First-principles data

crystal & symmetry & case & functional & result \\
\hline
SrRh2P4 & I4/mmm & (321) surface & r2SCAN meta-GGA & E$_{surf}$ 0.80 J/m² \\
IrPd$_{11}$Au$_{4}$Sn$_{10}$Sb$_{6}$ & P$\bar{3}$m1, #164 & (10$\bar{1}$1) face & DFT-LDA & E$_{surf}$ 1.08 J/m² \\
LiSrBiMoO$_{6}$ & Pna2$_{1}$, #33 & - & r2SCAN meta-GGA & G 20 GPa; tensile modulus 50 GPa \\
KAc$_{2}$SbTe$_{2}$ & P$\bar{3}$m1, #164 & - & r2SCAN+rVV10 & volume 40.1 Å³ per atom \\
Ta$_{6}$Mo$_{5}$Pt & Immm, #71 & - & r2SCAN meta-GGA & density ρ 14.68 g/cc; energy above the lowest-energy combination of other phases -28 meV per atom; cohesive energy (E$_{coh}$) 7.11 eV atom⁻¹; DOS at the Fermi level 0.45 per eV per atom \\
Ba$_{4}$HfTi$_{3}$O$_{12}$ & I4mm, #107 & - & HSE06 hybrid DFT & calculated bandgap energy 3.61 eV \\
Ga$_{2}$Al$_{4}$O$_{9}$ & P3c1, #158 & - & HSE06 hybrid DFT & calculated bandgap energy 6.49 eV \\
Zr$_{2}$Cu$_{2}$As$_{3}$ & R$\bar{3}$m, #166 & - & r2SCAN meta-GGA & bulk modulus B$_{0}$ 121 GPa \\
CoNi$_{3}$GaGe$_{3}$ & Pm, #6 & - & r2SCAN meta-GGA & ΔE$_{f}$ -0.23 eV atom⁻¹ \\
MgScInS4 & Imma & - & r2SCAN+rVV10 & volume 21.9 Å³ per atom \\
TlHf$_{2}$AsSe$_{2}$ & P$\bar{3}$m1, #164 & (0001) face & r2SCAN+rVV10 & work function 2.64 eV \\
Lu$_{2}$Hf$_{2}$N & P$\bar{3}$m1, #164 & - & r2SCAN meta-GGA & volume 20.2 Å³ per atom \\